First-principles data

r2SCAN with semicore states run on low-density non-crystalline InGaZnO4 (mass density 5.24 g/cm³), O atom (bonded to 2 Ga and 1 Zn at 1.81 to 2.09 Å), pristine, quenched model 1 (remark: such values missed their lab check; a learned potential made the glass) finished: ¹⁷O quadrupolar coupling constant C_Q = 5.38 MHz